First-principles data

Calculations on the (11-20) surface of NaLiBe2As2 (space group P-3m1) (5.7 Å film) with DFT (LDA) (remark: doubtful: it includes the strain energy of another functional's geometry) yield a specific surface energy of 0.90 J/m2.
With r2SCAN+D3(BJ)-ATM+SOC, we obtain for the (001) surface of Y2Zr2N3 (space group C2/m) (16.6 Å film) (remark: doubtful: it includes the strain energy of another functional's geometry) a specific surface energy of 1.98 J/m2.
Calculations on monoclinic BrHK2S(010) surface (space group P21/m) (14.4 Å film) with DFT-HSE06 yield a specific surface energy of 0.21 J/m2.
With DFT (LDA), we obtain for monoclinic As5Sc6Se(010) surface (space group C2/m) (5.7 Å film) (remark: doubtful: it includes the strain energy of another functional's geometry) a specific surface energy of 1.83 J/m2.
With DFT-HSE06, we obtain for the (010) surface of In3GaP3Sb (space group Amm2) (12.5 Å film) a specific surface energy of 0.73 J/m2.
Calculations on tetragonal AgAl6(001) surface (space group I4/mmm) (13.7 Å film) with DFT-HSE06 (remark: doubtful: it includes the strain energy of another functional's geometry) yield a specific surface energy of 1.20 J/m2.
Calculations on orthorhombic MgRhZr(001) surface (space group Pnma) (4.1 Å film) with r2SCAN+rVV10 (remark: doubtful: it includes the strain energy of another functional's geometry) yield a specific surface energy of 2.06 J/m2.
With DFT (LDA), we obtain for the (110) surface of Ag2SnTiS4 (space group Pmn21) (10.5 Å film) (remark: doubtful: it includes the strain energy of another functional's geometry) a specific surface energy of 0.23 J/m2.
Calculations on orthorhombic CoGe2La(001) surface (space group Cmcm) (8.4 Å film) with DFT (LDA) (remark: doubtful: it includes the strain energy of another functional's geometry) yield a specific surface energy of 1.42 J/m2.
Calculations on rhombohedral Co3Ni2(11-20) surface (space group R-3m) (4.9 Å film) with DFT-r2SCAN yield a specific surface energy of 2.56 J/m2.
With DFT-HSE06, we obtain for tetragonal MgMnSi(100) surface (space group P4/nmm) (3.8 Å film) (remark: doubtful: it includes the strain energy of another functional's geometry) a specific surface energy of 1.17 J/m2.
Calculations on orthorhombic Hf3Mo2Pd(010) surface (space group Cmmm) (13.7 Å film) with DFT-HSE06 (remark: doubtful: it includes the strain energy of another functional's geometry) yield a specific surface energy of 2.68 J/m2.
With DFT-HSE06, we obtain for trigonal Cl6IrMgRb(11-20) surface (space group P312) (12.5 Å film) a specific surface energy of 0.36 J/m2.
With HISS, we obtain for the (010) surface of Cd2OS (space group Cm) (7.7 Å film) (remark: doubtful: it includes the strain energy of another functional's geometry) a specific surface energy of 0.50 J/m2.
Calculations on rhombohedral Co2FeNi4(11-20) surface (space group R3m) (4.9 Å film) with DFT-PBEsol yield a specific surface energy of 2.76 J/m2.
Calculations on tetragonal HfNiSi2Ti(100) surface (space group I-4m2) (3.8 Å film) with DFT-r2SCAN yield a specific surface energy of 1.64 J/m2.
Calculations on cubic PPdS(001) surface (space group P213) (5.8 Å film) with DFT-HSE06 (remark: doubtful: it includes the strain energy of another functional's geometry) yield a specific surface energy of 0.33 J/m2.
Calculations on rhombohedral C4Ta3Ti(11-20) surface (space group R-3m) (4.7 Å film) with DFT-PBEsol yield a specific surface energy of 3.89 J/m2.
Calculations on trigonal Al3As2GaP2(11-20) surface (space group P3m1) (3.9 Å film) with DFT-PBEsol yield a specific surface energy of 0.68 J/m2.
Calculations on the (10-10) surface of Pd2Ag7 (space group P-31m) (4.3 Å film) with DFT-r2SCAN yield a specific surface energy of 1.26 J/m2.
Calculations on the (100) surface of BaAgF5 (space group P-1) (8.3 Å film) with DFT-HSE06 yield a specific surface energy of 0.33 J/m2.
Calculations on tetragonal GeV7(100) surface (space group I4/mmm) (10.5 Å film) with r2SCAN+SOC (remark: doubtful: it includes the strain energy of another functional's geometry) yield a specific surface energy of 2.53 J/m2.
With WC, we obtain for cubic CoGaMo(110) surface (space group F-43m) (11.8 Å film) (remark: doubtful: it includes the strain energy of another functional's geometry) a specific surface energy of 2.70 J/m2.
With DFT-r2SCAN, we obtain for tetragonal CN2Ti3(100) surface (space group P4/nmm) (9.0 Å film) a specific surface energy of 3.27 J/m2.
Calculations on monoclinic Fe2La2NP2(110) surface (space group C2/m) (10.4 Å film) with r2SCAN+rVV10 (remark: doubtful: it includes the strain energy of another functional's geometry) yield a specific surface energy of 1.63 J/m2.
With PET-OMAD-S (machine-learned potential), we obtain for the (11-20) surface of RhPtCu2 (space group R3m) (8.0 Å film) a specific surface energy of 2.19 J/m2.
With SevenNet-l3i5 (machine-learned potential), we obtain for tetragonal CuF3Tl(100) surface (space group I4/mcm) (11.9 Å film) a specific surface energy of 0.17 J/m2.
With PET-OMat-S (machine-learned potential), we obtain for the (100) surface of LiSrBi (space group Pnma) (12.1 Å film) (remark: doubtful: the cells may differ in a second way, such as a distortion that only some of them made, so their differences needn't come from the stated change) a specific surface energy of 0.68 J/m2.
Calculations on the (001) surface of LaPd4Sn2 (space group P42/mnm) (10.6 Å film) with rev-vdW-DF2 (remark: doubtful: it includes the strain energy of another functional's geometry) yield a specific surface energy of 1.36 J/m2.
With DFT-HSE06, we obtain for the (110) surface of MnPdGa2 (space group P4/mmm) (5.9 Å film) (remark: doubtful: it includes the strain energy of another functional's geometry) a specific surface energy of 0.88 J/m2.
With HISS, we obtain for the (110) surface of Ti5Ru3 (space group P4/mmm) (8.6 Å film) (remark: doubtful: it includes the strain energy of another functional's geometry) a specific surface energy of 2.63 J/m2.
With DFT-HSE06, we obtain for orthorhombic Au3Sb2(010) surface (space group Ibam) (22.7 Å film) (remark: doubtful: it includes the strain energy of another functional's geometry) a specific surface energy of 0.40 J/m2.